polar orthorhombic hafnia in Pca2_1, O vacancy complexed with C at the O position, charge +1, spin 1/2, on the O site with 4 Hf at a mean 2.18 Å and the O site with 4 Hf at a mean 2.18 Å, about C1 symmetry, nucleus: Hf with 6 O at 2.06 to 2.25 Å and 1 C at 2.32 Å, 2.32 Å from the atom with the most spin / r2SCAN on HSE06 geometries (remark: this charge is never the stable one; the electron may be partly the host's own; the isotropic part lacks core polarization) / A_iso(¹⁷⁷Hf) 60.0 MHz / ¹⁷⁷Hf dipolar HFC A_dip (A∥ = A_iso + 2A_dip) 6.21 MHz